Simulation summary

| Compound | Case | Theory | Mixing energy relative to isostructural Zr2S3Se and Zr2S3Te sheets [meV/atom] |
|---|---|---|---|
| Zr8S12TeSe3 | sheet | PET-OMAD-S (machine-learned potential) | 0.562 |